Simulation summary

4H-SiC (P63mc), F on C's site next to Mg on Si's site, 4H polytype, charge 0, spin 1/2, on the hexagonal site of C and the quasi-cubic site of Si, about C1 symmetry, nucleus: C with 4 Si at 1.85 to 1.90 Å, 1.85 Å from the atom with the most spin by DD-PBE0 on HSE06 geometries (remark: this charge is never the stable one) → isotropic ¹³C hyperfine coupling constant 11.7 MHz, anisotropic ¹³C HFC A_aniso (A∥ = A_iso + 2A_aniso) 4.75 MHz, atomic spin population (Voronoi partitioning) 0.050 electrons
C (Fd-3m), Au substitutional, charge +1, spin 1, about C3v symmetry, nucleus: C with 4 C at 1.52 to 1.55 Å, 3.94 Å from the atom with the most spin, mean of 6 alike by r2SCAN on HSE06 geometries (remark: in a test radical the isotropic part was over 25% off the all-electron value) → isotropic ¹³C hyperfine coupling constant 18.2 MHz, anisotropic ¹³C HFC A_aniso (A∥ = A_iso + 2A_aniso) 2.33 MHz